Calculated properties

| compound | symmetry | system | functional | remark | result |
|---|---|---|---|---|---|
| TiNb3S8 | P-3m1 | - | GFN1-xTB (tight binding) | doubtful: it relaxed to a cell whose proportions differ from the given one's by over 8% | volume per atom 15.5 Å³ per atom |
| Cu2NiSn | P4/mmm | - | HSE06 | - | wavenumber of the lowest-lying optical phonon at the Brillouin zone centre (negative if imaginary) 119.4 cm-1 |
| TiNi2Zn | P4/mmm | - | PBEsol | - | ΔE_f -0.37 eV per atom |
| In2GaAl2BAs6 | P1 | Cm ordered phase, 50% dissimilar pairs | HSE06 | - | calculated electronic band gap 0.75 eV |
| MgSc2Se4 | I-4 | - | PBEsol | - | CBM effective mass 1.28 m0 |
| Ni2Cu3 | P-3m1 | - | r2SCAN | - | near-Fermi-level density of states (DOS, window half-width ≈ 0.2 eV) 1.068 states/eV per atom |
| Ba2IrO4 | I4/mmm | - | SevenNet-l3i5 (machine-learned potential) | - | volume per atom 16.0 Å³ per atom |
| C7F9N | Fdd2 | - | r2SCAN+D4 | - | volume per atom 12.4 Å³ per atom |
| Ba8LaYC10 | P4 | on the lattice of Ba8LaYO10 | PBEsol | - | near-Fermi-level density of states (DOS, window half-width ≈ 0.4 eV) 0.953 states/eV per atom |
| PtPdSi2 | P2_1/m | under biaxial strain of -2% in the (100) plane | r2SCAN | - | volume per atom 14.7 Å³ per atom |
| Cs3InF6 | Fm-3m | - | HSE06 | - | volume per atom 23.5 Å³ per atom |
| Cr3FeCo4 | I4/mmm | under biaxial strain of +1.5% in the (001) plane | PET-OMat-S (machine-learned potential) | - | volume per atom 11.1 Å³ per atom |